LDA predicts that monoclinic (P21/c) ZrO2 with Si on 6.25% of the cation sites (clamped to the polar phase's (111) plane at +2% biaxial strain, in its own lowest orientation, one quasi-random Zr30Si2O64 cell) (remark: not checked against measurements) has a mean strain-clamped static permittivity, electronic plus ionic of 20.3, a clamped out-of-plane static dielectric constant, long axis tilted ~55° and 2-fold axis ~55° from the film normal, the normal lying within the obtuse angle of 20.8, a mean electronic dielectric constant of 5.35, an ε_min^S (static, smallest principal value) of 17.1, a middle principal static relative permittivity at fixed strain of 21.5 and a highest principal component of the static clamped-strain permittivity of 22.4. LDA gives HfO₂ in the tetragonal P42/nmc phase with 9.38% yttrium and 9.38% phosphorus substitution on the cation sublattice (zero external stress, random alloy modelled by one Hf₂₆Y₃P₃O₆₄ SQS) (remark: the same calculation in r2SCAN+rVV10 missed its lab check; the tetragonal cell is distorted, and is tetragonal only on average; the cell is held, and may deform if free) a mean strain-clamped static permittivity, electronic plus ionic of 34.1, an ε_min^S (static, smallest principal value) of 26.7, a middle principal static relative permittivity at fixed strain of 28.4 and a highest principal component of the static clamped-strain permittivity of 47.1. r2SCAN+rVV10 predicts that polar orthorhombic (Pca21) HfO2 with Be on 6.25% of the cation sites and compensating vacancies on 3.12% of the O sites (stress-free, one quasi-random Hf30Be2O62 cell) has a mean strain-clamped static permittivity, electronic plus ionic of 21.0, a static k value along the long a-axis at fixed strain of 18.3, an ε_22(0), electronic plus ionic, at fixed strain of 22.1 and a polar-axis (c) static dielectric constant, strain-clamped of 22.5. HSE predicts that P21/c Hf₀.₅Zr₀.₅O₂ with 9.38% of the cations replaced by Cd, charge-balanced by O vacancies at 4.69% site concentration (zero external stress, random alloy modelled by one Zr₁₅Hf₁₄Cd₃O₆₁ SQS) has a mean strain-clamped static permittivity, electronic plus ionic of 18.7, an ε_min^S (static, smallest principal value) of 16.6, a middle principal static relative permittivity at fixed strain of 19.0 and a highest principal component of the static clamped-strain permittivity of 20.4. r²SCAN gives polar orthorhombic (Pca21) HfO2 with N on 3.12% of the anion sites and F on 3.12% of the anion sites (stress-free, Hf32O60N2F2 cell) a mean strain-clamped static permittivity, electronic plus ionic of 21.4, a static k value along the long a-axis at fixed strain of 19.2, an ε_22(0), electronic plus ionic, at fixed strain of 22.5 and a polar-axis (c) static dielectric constant, strain-clamped of 22.4. r²SCAN gives (In, Ta) co-doped monoclinic Hf₀.₅Zr₀.₅O₂ (P21/c) with 6.25% In and 6.25% Ta on the cation sites (zero external stress, random alloy modelled by one Hf₁₄Zr₁₄In₂Ta₂O₆₄ SQS) a mean strain-clamped static permittivity, electronic plus ionic of 19.3, an ε_min^S (static, smallest principal value) of 15.8, a middle principal static relative permittivity at fixed strain of 20.3 and a highest principal component of the static clamped-strain permittivity of 21.8. r2SCAN+rVV10 with PBEsol's Born charges and ε∞ predicts that KNbO₃ with the perovskite structure ((001) thin film, -2% in-plane biaxial strain, P4mm, pseudocubic setting with a ≤ b, single domain, clamped cell, 0 K) (remark: this method missed its lab check; the cell is polar, so this may be a frozen ferroelectric's response) has a mean static relative permittivity of 222, an out-of-plane static dielectric constant of 14.4, a static k-value in the a direction of 324, an ε_b(0) of 327 and a total (ionic + electronic) dielectric constant in the c direction of 14.4. LDA predicts that Gd,Si-codoped polar orthorhombic (Pca2_1) ZrO₂ with Gd on 6.25% and Si on 3.12% of the cation sites and compensating vacancies on 1.56% of the O sites (zero external stress, random alloy modelled by one Zr₂₉Gd₂SiO₆₃ SQS) has a mean strain-clamped static permittivity, electronic plus ionic of 27.5, a static k value along the long a-axis at fixed strain of 21.7, an ε_22(0), electronic plus ionic, at fixed strain of 27.8 and a polar-axis (c) static dielectric constant, strain-clamped of 32.9. LDA predicts that Mg-doped monoclinic Hf₀.₅Zr₀.₅O₂ (P21/c) with 3.12% of cation sites doped, charge-compensating O vacancies on 1.56% of O sites and uncompensated O vacancies on a further 3.12% (zero external stress, random alloy modelled by one Zr₁₆Hf₁₅MgO₆₁ SQS) (remark: not checked against measurements; the gap is narrow, which makes responses unsure) has a mean strain-clamped static permittivity, electronic plus ionic of 19.1, a mean electronic dielectric constant of 5.93, an ε_min^S (static, smallest principal value) of 15.4, a middle principal static relative permittivity at fixed strain of 19.4 and a highest principal component of the static clamped-strain permittivity of 22.5. GGA-PBEsol gives magnesium-doped HfO₂ in the polar Pca2_1 phase, Mg on 6.25% of cation sites with compensating V_O on 3.12% of O sites ((111) film, equibiaxial strain 0%, one SQS realization, cell contents Hf₃₀Mg₂O₆₂) (remark: not checked against measurements) a mean strain-clamped static permittivity, electronic plus ionic of 21.9, an ε_zz^S (static, z along the film normal) of 22.4, a mean electronic dielectric constant of 4.98, a static k value along the long a-axis at fixed strain of 19.4, an ε_22(0), electronic plus ionic, at fixed strain of 23.2 and a polar-axis (c) static dielectric constant, strain-clamped of 23.1. GGA-PBEsol predicts that Ge-substituted ZrO₂ with the tetragonal P42/nmc structure and an Ge cation fraction of 6.25% (Zr₃₀Ge₂O₆₄ SQS supercell, one configuration, matched to the polar phase's (111) plane at -2% biaxial strain, own lowest-energy orientation) (remark: the same calculation in r2SCAN+rVV10 missed its lab check) has a mean strain-clamped static permittivity, electronic plus ionic of 48.1, a static permittivity normal to the film at fixed strain, with its fourfold axis at about 55° to the film's normal of 65.1, an ε_min^S (static, smallest principal value) of 19.9, a middle principal static relative permittivity at fixed strain of 38.7 and a highest principal component of the static clamped-strain permittivity of 85.7. LDA predicts that monoclinic (P21/c) HfO2 with Gd on 12.5% of the cation sites, Si on 6.25% of the cation sites and compensating vacancies on 3.12% of the O sites (stress-free, one quasi-random Hf26Gd4Si2O62 cell) has a mean strain-clamped static permittivity, electronic plus ionic of 16.7, an ε_min^S (static, smallest principal value) of 14.4, a middle principal static relative permittivity at fixed strain of 17.4 and a highest principal component of the static clamped-strain permittivity of 18.4.